Calculated properties

## bare W(110), reaction Hf(NMe2)4 → C8H23HfN4* + H* (by C-H scission; Hf(NMe2)4 = tetrakis(dimethylamido)hafnium) at a full inhibitor layer of pinacolborane (bound by HBpin → BC6H12O2* + ½ H2; 2.7 per nm²), less one molecule per cell,, 1.48 nm² cell
r2SCAN+rVV10 results
remark: not checked against measurements; other bonds change too
ΔE$_{rxn}$ (separated reactants → adsorbed products): -1.96 eV